- HfNbS4 [C2/m, No. 12]: r2SCAN+D3(BJ) computed bandgap energy 0.00 eV
- C14H14N4O4 [P-1, No. 2]: RS-DDH computed bandgap energy 4.60 eV
- Sr2Ca2AsBiO [I4mm, No. 107], lattice fixed to that of Sr2Ca2SbBiO: DD-r2SCANH computed bandgap energy 1.84 eV
- Ta2Ir5Co [Amm2], +0.5% biaxial strain in the (001) plane: DFT-PBEsol computed bandgap energy 0.00 eV